First-principles data

Crystal  Space group  Functional  Density of states N(E) averaged over approximately EF ± 0.4 eV [states/eV per atom]
monoclinic W5Mo7  C2/m, monoclinic  DFT-r2SCAN  0.525